With a collision-limit estimate on ωB97M(2)//PBE0-D3(BJ), we obtain for the gas-phase reaction TiCl3(NSi2H6) → TiCl3 + NSi2H6 (NSi2H6: disilylamido) (remark: not checked against measurements) a log10 k∞ (s⁻¹), upper bound, 200 °C of -22.0, a log10 k∞ (s⁻¹), upper bound, 300 °C of -14.8 and a log10 k∞ (s⁻¹), upper bound, 400 °C of -9.7.
Calculations on the gas-phase reaction TeMe(OSiMe3) → TeMe + OSiMe3 with a collision-limit estimate on CCSD(T)//PBE0-D3(BJ) (remark: not checked against measurements; spin-orbit coupling is treated only roughly) yield a log10 k∞ (s⁻¹), upper bound, 200 °C of -12.0, a log10 k∞ (s⁻¹), upper bound, 300 °C of -6.7 and a log10 k∞ (s⁻¹), upper bound, 400 °C of -2.9.